## RuCuGa2 (P4/mmm), on the lattice of RuIrGa2
HSE06 hybrid DFT results
density of states within about 0.2 eV of the Fermi level: 0.291 states/eV per atom

## Ni3V2O8 (Cmce)
LDA+U results
net magnetic moment: 0.46 μB/atom

## In5AlAs3Bi3 (P3m1), uniaxial strain ε = -1% along [11-20]
PET-OMat-S+D3(BJ) (machine-learned potential) results
volume: 32.2 Å³/atom

## CdHg4SeTe4 (R3m), +4.5% biaxial strain in the (11-20) plane
r2SCAN meta-GGA results
volume: 36.0 Å³/atom

## ordered Mg0.125Cd0.875S0.125Se0.875 (P3m1)
HSE06 hybrid DFT results
lowest optical phonon at the zone centre (negative if imaginary): 18.37 cm⁻¹

## Rb3LuCl6 (R-3)
r2SCAN+D3(BJ)-ATM results
remark: doubtful
hole mass (harmonic mean over directions): 1.636 m_e

## In4GaAlP6 (P3m1)
optB88-vdW results
formation energy: -0.31 eV/atom

## WMo3S6Te2 (P3m1)
HSE12s results
calculated smallest direct gap: 1.556 eV